Simulation summary

Within r2SCAN+rVV10, the reaction Si-Si + HCl → Si-Cl + H-Si of one molecule with one Si-Si bond in non-crystalline SiC hydrogenated to 42 at.% H (cell formula Si40C44H60) (at one 2.39 Å bond picked as typical, with the attacked Si bonded to 1 H, 2 C and 1 Si, and the leaving Si to 2 C and 2 Si at angles of 95°, 115° and 130° to the bond, in the product) (remark: the glass is a bond-switching model) is found to have a distance of the leaving Si from the Si under attack of 4.20 angstrom, a Si–Cl_mol distance at the attacked Si of 2.05 angstrom, a distance between the attacking molecule's chlorine and the transferring hydrogen of 2.41 angstrom and a distance of the transferred hydrogen atom from the leaving silicon atom of 1.49 angstrom.
Within r2SCAN+rVV10, the reaction Si-Si + NH3 → Si-NH2 + H-Si of one molecule with one Si-Si bond in silicon (amorphous, hydrogenated, 10 at.% H, cell formula H12Si108) (at one 2.36 Å bond picked as typical, with the attacked Si bonded to 4 Si, and the leaving Si to 4 Si at angles of 88°, 102° and 111° to the bond, with the molecule beside it, before it reacts) (remark: a learned potential made the glass; other bonds change too) is found to have a distance of the leaving Si from the Si under attack of 2.37 angstrom, a Si–N_mol distance at the attacked Si of 3.07 angstrom, a distance between the attacking molecule's nitrogen and the transferring hydrogen of 1.03 angstrom and a distance of the transferred hydrogen atom from the leaving silicon atom of 4.36 angstrom.
Within r2SCAN+rVV10, the reaction Si-Si + H2O → Si-OH + H-Si of one molecule with one Si-Si bond in amorphous SiOₓ with x = 1.5 (modelled as Si44O66) (at one 2.31 Å bond picked as typical, with the attacked Si bonded to 1 O and 3 Si, and the leaving Si to 3 O and 1 Si at angles of 105°, 111° and 116° to the bond, with the molecule beside it, before it reacts) (remark: the glass is a bond-switching model) is found to have a distance of the leaving Si from the Si under attack of 2.30 angstrom, a Si–O_mol distance at the attacked Si of 3.99 angstrom, a distance between the attacking molecule's oxygen and the transferring hydrogen of 0.97 angstrom and a distance of the transferred hydrogen atom from the leaving silicon atom of 4.87 angstrom.
The reaction Si-Si + HF → Si-F + H-Si of one molecule with one Si-Si bond in a-SiO_x with x = 1.75 (simulation cell: Si40O70) (at one 2.38 Å bond picked as typical, with the attacked Si bonded to 3 O and 1 Si, and the leaving Si to 3 O and 1 Si at angles of 109°, 110° and 117° to the bond, in the product) was studied in r2SCAN+rVV10 (remark: the glass is a bond-switching model), where its distance of the leaving Si from the Si under attack equals 3.45 angstrom, its Si–F_mol distance at the attacked Si equals 1.60 angstrom, its distance between the attacking molecule's fluorine and the transferring hydrogen equals 2.31 angstrom and its distance of the transferred hydrogen atom from the leaving silicon atom equals 1.45 angstrom.